First-principles data

Q: What does dielectric-dependent range-separated hybrid r²SCAN give for Nb on Mo's site beside a vacancy of Se in free-standing monolayer 2H-MoSe2?
A: The most stable charge with Fermi level in mid gap is -1 e, the highest stable charge is 0.00 e and the lowest stable charge is -1 e.

Task: estimate the rev-vdW-DF2 result for Se adsorbed on free-standing single-layer 2H-MoS2.
Answer: most stable charge with Fermi level in mid gap 0.00 e

Task: estimate the rev-vdW-DF2 result for a single F atom adsorbed on a suspended h-BN monolayer.
Answer: most stable charge with Fermi level in mid gap -1 e

Task: estimate the dielectric-dependent range-separated hybrid r²SCAN result for vanadium on W's site in free-standing monolayer WSe2 (2H) under 2% biaxial compression (remark: a charge is only barely stable).
Answer: most stable charge with Fermi level in mid gap -1 e, highest stable charge 1 e and lowest stable charge -1 e

Q: What does DFT-HSE06 give for the Ge-vacancy defect in suspended monolayer GeS with the puckered, black-phosphorus-like structure?
A: The most stable charge with Fermi level in mid gap is 0.00 e, the highest stable charge is 0.00 e and the lowest stable charge is -2 e.

Q: What does r²SCAN+rVV10 give for the Bi adatom defect in free-standing monolayer GaS?
A: The most stable charge with Fermi level in mid gap is 0.00 e.

Q: What does dielectric-dependent range-separated hybrid r²SCAN give for C on S's site in free-standing monolayer WS2 (2H) under 2% biaxial tension?
A: The most stable charge with Fermi level in mid gap is 0.00 e, the highest stable charge is 0.00 e and the lowest stable charge is -1 e.

Task: estimate the DFT-HSE06 result for Ge on Ga's site in free-standing monolayer GaSe.
Answer: most stable charge with Fermi level in mid gap 1 e, highest stable charge 1 e and lowest stable charge -1 e

Task: estimate the rev-vdW-DF2 result for an adatom of Cl on free-standing monolayer 1T-ZrS2.
Answer: most stable charge with Fermi level in mid gap -1 e

Q: What does rev-vdW-DF2 give for oxygen substituting for sulfur in a free-standing black-phosphorus-like puckered SnS monolayer?
A: The most stable charge with Fermi level in mid gap is 0.00 e.

Task: estimate the r²SCAN+rVV10 result for F adatom on freestanding monolayer 1T-HfSe2.
Answer: most stable charge with Fermi level in mid gap -1 e

Task: estimate the r²SCAN+rVV10 result for Si on an outer site of N in free-standing monolayer MoSi2N4.
Answer: most stable charge with Fermi level in mid gap -1 e

Q: What does dielectric-dependent range-separated hybrid r²SCAN give for Hf adatom on freestanding monolayer 1T-PtSe2?
A: The most stable charge with Fermi level in mid gap is 0.00 e, the highest stable charge is 1 e and the lowest stable charge is -1 e.

Q: What does DFT-HSE06 give for Se-substitutional N in freestanding ML InSe?
A: The most stable charge with Fermi level in mid gap is 0.00 e, the highest stable charge is 1 e and the lowest stable charge is -1 e.

Task: estimate the r²SCAN+rVV10 result for Zr on Mo's site beside a vacancy of Te in free-standing monolayer 2H-MoTe2.
Answer: most stable charge with Fermi level in mid gap -1 e

Q: What does r²SCAN+rVV10 give for Cu adatom on freestanding monolayer 1T-HfS2?
A: The most stable charge with Fermi level in mid gap is 1 e.

Task: estimate the r²SCAN+rVV10 result for an adatom of O on free-standing monolayer ZrNCl (β).
Answer: most stable charge with Fermi level in mid gap 0.00 e

Task: estimate the r²SCAN+rVV10 result for W on an outer site of N in free-standing monolayer WSi2N4.
Answer: most stable charge with Fermi level in mid gap 0.00 e

Task: estimate the DFT-HSE06 result for oxygen substituting for selenium in a free-standing black-phosphorus-like puckered SnSe monolayer.
Answer: most stable charge with Fermi level in mid gap 0.00 e and only stable charge 0.00 e

Task: estimate the rev-vdW-DF2 result for P_Se in free-standing monolayer penta-PdSe2.
Answer: most stable charge with Fermi level in mid gap 0.00 e

Q: What does dielectric-dependent range-separated hybrid r²SCAN give for Ni on Pt's site in free-standing monolayer 1T-PtS2 (remark: a charge is only barely stable)?
A: The most stable charge with Fermi level in mid gap is 0.00 e, the highest stable charge is 1 e and the lowest stable charge is -1 e.